Task: estimate the PBEsol + non-self-consistent spin-orbit coupling on rescaled r²SCAN geometries result for a free-standing (100) nanofilm (thickness 0.67 nm) of niobium monophosphide (NbP) (I4$_1$md) (4-atomic-layer-thick film).
Answer: density of states at the Fermi level 0.634 states/(eV atom)

Task: estimate the PBEsol on rescaled r²SCAN geometries result for a free-standing (100) nanofilm (thickness 0.64 nm) of titanium(III) nitride (TiN) (Fm-3m) (3-atomic-layer-thick film).
Answer: density of states at the Fermi level 0.378 states/(eV atom)

Q: What does r²SCAN on PBEsol geometries give for random substitution of aluminum by niobium in niobium trialuminide (Al$_3$Nb) (I4/mmm) (D0₂₂ structure, 12.0 defects per 100 lattice sites, i.e. 16% of the Al sublattice)?
A: The density of states at the Fermi level is 0.37 states/(eV atom).

Q: What does PBEsol + non-self-consistent spin-orbit coupling on rescaled r²SCAN geometries give for a free-standing (10-10) nanofilm (thickness 0.56 nm) of molybdenum monophosphide (MoP) (P-6m2) (thickness: 4 atomic layers, surfaces: nonequivalent, top termination: P)?
A: The density of states at the Fermi level is 0.561 states/(eV atom).

Q: What does GGA-PBEsol give for randomly placed interstitial H atoms in CoSi2 (Fm-3m) (2.9 per 100 lattice sites)?
A: The density of states at the Fermi level is 0.30 states/(eV atom).

Q: What does PBEsol on rescaled r²SCAN geometries give for a free-standing (111) nanofilm (thickness 0.76 nm) of ruthenium monosilicide (RuSi) (Pm-3m) (9-atomic-layer slab with two Si-terminated surfaces)?
A: The density of states at the Fermi level is 0.424 states/(eV atom).

Q: What does r²SCAN give for a free-standing [100] NW (diameter 0.86 nm) of nickel disilicide (NiSi$_2$) (Fm-3m) (wire stoichiometry Ni$_8$Si$_{16}$, 24 atoms in the 1D unit cell) (remark: magnetic here, unlike the bulk, perhaps spuriously; another spin state competes)?
A: The density of states at the Fermi level is 0.421 states/(eV atom).

Task: estimate the r²SCAN on rescaled PBEsol geometries result for a free-standing (111) nanofilm (thickness 1.4 nm) of cobalt metal (Co) (Fm-3m) (7-atomic-layer-thick film).
Answer: density of states at the Fermi level 0.668 states/(eV atom)

Task: estimate the r²SCAN on PBEsol geometries result for random substitution of nickel by aluminum in nickel monoaluminide (NiAl) (Pm-3m) (concentration 12% on the nickel sublattice, 6.1 per 100 sites overall).
Answer: density of states at the Fermi level 0.31 states/(eV atom)

Task: estimate the r²SCAN result for a free-standing [001] NW (diameter 1.72 nm) of copper dialuminide (CuAl$_2$) (I4/mcm) (wire stoichiometry Al$_{52}$Cu$_{26}$, 78 atoms in the 1D unit cell).
Answer: density of states at the Fermi level 0.407 states/(eV atom)

Task: estimate the r²SCAN result for a free-standing 1.83 nm thick (110) film of Al (Fm-3m) (13 atomic layers).
Answer: density of states at the Fermi level 0.393 states/(eV atom)

Task: estimate the RPBE on rescaled r²SCAN geometries result for a free-standing (110) nanofilm (thickness 0.85 nm) of IrAl (Pm-3m) (4-atomic-layer-thick film).
Answer: density of states at the Fermi level 0.429 states/(eV atom)

Q: What does GGA-PBEsol give for amorphous Ir65P35 (melt-quenched) (remark: a learned potential made the glass)?
A: The density of states at the Fermi level is 0.58 states/(eV atom).

Q: What does r²SCAN give for a free-standing (101) nanofilm (thickness 2.97 nm) of tungsten silicide (WSi$_2$) (I4/mmm) (30 atomic layers, Si termination top and bottom, bulk-truncated d$_{12}$(Si–W) = 0.99 Å)?
A: The density of states at the Fermi level is 0.239 states/(eV atom).

Task: estimate the GGA-PBEsol result for vacancies created by randomly removing Pd atoms in dipalladium silicide (Pd$_2$Si) (P-62m) (concentration 9% on the palladium sublattice, 5.8 per 100 sites overall) (remark: a cell changed shape, which a film might not allow).
Answer: density of states at the Fermi level 0.21 states/(eV atom)

Task: estimate the PBEsol on rescaled r²SCAN geometries result for a free-standing (100) nanofilm (thickness 0.56 nm) of platinum monosilicide (PtSi) (Pnma) (8 atomic layers, Si termination top and bottom, bulk-truncated d$_{12}$(Si–Pt) = 0.96 Å).
Answer: density of states at the Fermi level 0.602 states/(eV atom)